Calculated properties

Within PBE+D3(BJ), a sheet of InSe (two layers, turned 180°, Se over In) is found to have an ionization energy of 5.66 eV.

Within rev-vdW-DF2, a two-dimensional structure of GeSb2S4 (remark: doubtful) is found to have an ionization energy of 6.19 eV.

A two-dimensional structure of Zn2AsBr (bilayer, 180° twist, Br on top of Br) was studied in PBE+D3 (remark: doubtful), where its ionization energy equals 4.11 eV.

A two-dimensional structure of CoO2 (2L, parallel orientation, O eclipsing O) was studied in LDA+U, where its ionization energy equals 8.54 eV.

A two-dimensional structure of PtSSe (2L, parallel orientation, S eclipsing S) was studied in RPBE (remark: doubtful), where its ionization energy equals 4.53 eV.

Within PBEsol+D3(BJ)+SOC, a two-dimensional structure of SnSSe (remark: doubtful) is found to have an ionization energy of 6.16 eV.

Within HSEsol, a two-dimensional structure of MoS2 (2L, parallel orientation, S eclipsing S) is found to have an ionization energy of 6.18 eV.

A two-dimensional structure of SnS2 (2L, parallel orientation, S eclipsing S) was studied in r2SCAN+D3(BJ), where its ionization energy equals 7.05 eV.

A two-dimensional structure of WSe2 (two monolayers stacked with a 180° twist, selenium above tungsten) was studied in DFT-LDA, where its ionization energy equals 5.22 eV.

A two-dimensional structure of WO2 (untwisted bilayer, O facing a hollow of the other layer) was studied in PBE0@PBE, where its ionization energy equals 6.94 eV.

Within PBEsol+D3(BJ), a two-dimensional structure of Bi2SSe2 (two monolayers stacked with a 180° twist, selenium above bismuth) is found to have an ionization energy of 5.50 eV.

A two-dimensional structure of SnBiSbTe4 was studied in rev-vdW-DF2, where its ionization energy equals 5.17 eV.

A two-dimensional structure of WS2 (bilayer, 180° twist, S on top of S) was studied in DFT-LDA, where its ionization energy equals 5.79 eV.

Within rev-vdW-DF2, a two-dimensional structure of MoTe2 (two monolayers stacked with a 180° twist, tellurium above molybdenum) is found to have an ionization energy of 5.03 eV.

A two-dimensional structure of AsSbSe2Te (two monolayers stacked with a 180° twist, selenium above arsenic) was studied in PBE+D3(BJ) (remark: doubtful), where its ionization energy equals 5.27 eV.

Within PBE+D3, a two-dimensional structure of BiSbSeTe2 (remark: doubtful) is found to have an ionization energy of 5.79 eV.

A two-dimensional structure of SbGaSe2S (two monolayers stacked with a 180° twist, selenium above antimony) was studied in PBE+D3 (remark: doubtful), where its ionization energy equals 5.31 eV.

Within DFT-LDA, a sheet of Al2TeSe (two layers, turned 180°, Se over Te) (remark: doubtful) is found to have an ionization energy of 5.07 eV.

A two-dimensional structure of CoCl2 (bilayer, 180° twist, Cl above subsurface Cl) was studied in rev-vdW-DF2, where its ionization energy equals 6.39 eV.

Within DFT (PBE), a sheet of GeBi2Te4 (two layers, turned 180°, Te over a deeper Te) (remark: doubtful) is found to have an ionization energy of 4.64 eV.

Within HSE06@PBE, a two-dimensional structure of Bi2Se2Te (bilayer, 180° twist, Se on top of Se) is found to have an ionization energy of 5.98 eV.

Within PBE+D4, a two-dimensional structure of Bi2Se3 (2L, parallel orientation, Se eclipsing Se) is found to have an ionization energy of 5.70 eV.

A two-dimensional structure of ScSbSe2Te (2L, parallel, top-layer Te over bottom-layer Se) was studied in PBE+D3(BJ) (remark: doubtful), where its ionization energy equals 3.92 eV.

A two-dimensional structure of ordered GaTe0.5Se0.5 was studied in r2SCAN+D3(BJ) (remark: doubtful), where its ionization energy equals 5.70 eV.